Simulation summary

antifluorite lithium telluride (Fm-3m, No. 225), partner: Li(001), face: (1 1 0); r2SCAN; work of adhesion to Li(001) by r2SCAN 0.41 J/m²